Calculated properties

Formula & Symmetry & Case & Functional & Remark & Result \\
\hline
(1 1 0) FeCo$_5$Al$_4$ surface & P4/mmm & - & RPBE & - & RPBE adsorption energy of H -0.59 eV; RPBE adsorption energy of CH$_3$ 0.67 eV; H adsorption energy minus CH$_3$ adsorption energy (RPBE) -1.25 eV \\
(1 1 0) Nb$_5$Se$_4$ surface & I4/m & - & RPBE & - & RPBE adsorption energy of H 0.26 eV; RPBE adsorption energy of S -0.73 eV; hydrogen adsorption energy minus sulfur adsorption energy calculated with the RPBE functional 0.99 eV \\
Fe3Pt13 & Amm2 & (010) surface & RPBE & - & RPBE adsorption energy of H -0.48 eV \\
(11$\bar{2}$1) hexagonal ditantalum nitride surface & P$\bar{3}$1m & - & RPBE & - & RPBE adsorption energy of H -1.061 eV \\
(1 1 $\bar{3}$) ScNi$_3$Si$_2$ surface & C2/m & - & RPBE & - & RPBE adsorption energy of H -0.579 eV; RPBE adsorption energy of CO -1.51 eV; H adsorption energy minus CO adsorption energy (RPBE) 0.93 eV \\
(1 0 1) ordered In$_{0.5}$Al$_{0.5}$Bi surface & I$\bar{4}$2d & - & RPBE & relaxed again to a volume 9% larger than its try's & RPBE adsorption energy of H 0.24 eV \\
(1 0 $\bar{3}$) Ni$_9$O$_{10}$ surface & P$\bar{1}$ & - & RPBE & - & RPBE adsorption energy of H -0.64 eV; RPBE adsorption energy of CH$_3$ 1.12 eV; H adsorption energy minus CH$_3$ adsorption energy (RPBE) -1.76 eV \\
(02$\bar{2}$1) LaMg$_2$Ni$_9$ surface & R$\bar{3}$m & - & RPBE & - & RPBE adsorption energy of H -0.637 eV; RPBE adsorption energy of CO -2.04 eV; H adsorption energy minus CO adsorption energy (RPBE) 1.41 eV \\